{"formula": "interfacial O vacancy in the SiO2/Si(001) model 3", "case": "5.7 Å into the amorphous SiO2 from interface 1, total charge 0, reaction: Si-Si + a free H atom → Si• + H-Si, or a bridge of H", "xc": "HISS + transition-state theory with a kT/h prefactor", "remark": "one path at one site in one model; not checked against measurements", "decadic logarithm of the ZPVE-corrected rate constant of the reverse reaction in s⁻¹ at 125 °C": -11.6, "decadic logarithm of the ZPVE-corrected rate constant of the reverse reaction in s⁻¹ at 400 °C": -1.4}
{"formula": "amorphous InGaZnO4 with 6.9 OH/nm²", "case": "band of the bend of OH bonded to Ga and In (one mode per cell) at the reacting site before the step O-H* + SiH3(NiPr2) → O-SiH3* + HNiPr2, 1.2 nm² cell", "xc": "DFT (PBEsol)", "remark": "not checked against measurements; one small patch, and a learned potential made the glass", "integrated IR absorption intensity per cell, polarised along the surface normal [km/mol]": 6.5}
{"formula": "low-cristobalite SiO2(101) carrying 4.9 single (Q³) SiOH groups per 100 Å²", "case": "reaction O-Ta(NMe2)4* + H2O2 → O-Ta(NMe2)3(OOH)* + HNMe2 (co-reactant's ligand exchange; following O-H* + Ta(NMe2)5 → O-Ta(NMe2)4* + HNMe2; the grafted Ta is bonded to one O of the surface), 1.63 nm² cell", "xc": "HSE06-D3(BJ)//r2SCAN+rVV10", "remark": "not checked against measurements", "binding energy of the reactant to the surface (negative if bound) [eV]": -0.73, "energy of reaction ΔE_r (reactants and products both separated) [eV]": -0.40, "net energy change from isolated reactants to isolated products at the most favorable site examined [eV]": -0.76, "E(adsorbed products before desorption) − E(separated reactants) [eV]": -1.57, "desorption energy of the gas-phase product [eV]": 1.16}
{"formula": "amorphous indium gallium oxide with an atomic In:Ga ratio of 1:1", "case": "Ga atom (bonded to 4 O; to 5 O without the defect; 2.52 Å from the defect) at an O vacancy (charge 0; the missing O was bonded to 1 In and 2 Ga; nearest metals In at 1.5 Å, Ga at 1.8 Å, Ga at 2.5 Å, Ga at 3.0 Å and Ga at 3.6 Å)", "xc": "DFT (r2SCAN)", "remark": "such values missed their lab check; a learned potential made the glass", "⁷¹Ga quadrupolar coupling constant C_Q [MHz]": -30.8, "asymmetry parameter η of the electric field gradient tensor": 0.26}
{"formula": "CH3N adsorbed on Al-terminated Ni2Al3(10-11)", "xc": "rev-vdW-DF2", "q_ads (Bader) [e]": -1.68, "work-function difference between the surface with and without the adsorbate, one adsorbate per 1.21 nm² [eV]": -0.18, "highest adsorbate normal-mode frequency (harmonic approximation) [cm^-1]": 2956}
{"formula": "free-standing (-111) slab of monoclinic (P21/c) ZrO2 with 6 cation layers", "case": "with 2 H2O taken up on each face, doped with 1 Al for Zr and 1 interstitial H per 44 Å² cell, dopants in the outermost cation layer", "xc": "one-shot HSE06 on r2SCAN+rVV10 orbitals and geometries", "remark": "not checked against measurements; sensitive to the arrangement of H; the k-mesh can miss a band edge", "ionisation potential of the dopant-side surface [eV]": 6.89, "ionization energy I of the face farther from the dopants [eV]": 7.33, "electron affinity (EA) at the face closest to the dopants [eV]": 1.49, "electron affinity (EA) at the face farther from the dopants [eV]": 1.94, "calculated energy band gap (counting any surface states) [eV]": 5.39}
{"formula": "wurtzite zinc(II) oxide", "sg": "P63mc", "case": "Ag–Ga complex (Ag(Zn)–Ga(Zn)), in its lowest form at each charge", "xc": "DD-r2SCAN", "remark": "not checked against measurements", "relaxation volume for q = +1, E_F at the VBM [Å³]": 6.9, "relaxation volume ΔV_rel of the +1 charge state, Fermi energy at the conduction band edge [Å³]": 9.4, "dΔE_f/dε for (001) in-plane biaxial strain (positive in tension), q = +1, ε_F = 0 at the VBM [meV/%]": -142, "minimum ∂E_form/∂ε over orientations, uniaxial tension along [100] with lateral relaxation, charge state +1, Fermi level at E_v [meV/%]": -66, "maximum strain derivative of the defect formation energy over orientations, uniaxial tension along [100], charge state +1, Fermi level at the VBM [meV/%]": -21}
{"formula": "Pt_Si near the Si4O5N2/Si(001) interface", "case": "3.4 Å into the Si from interface 1", "xc": "HISS", "remark": "one site in one model", "(+1/0) charge transition level above the Si VBM [eV]": 0.14, "(0/-1) charge transition level above the Si VBM [eV]": 1.01}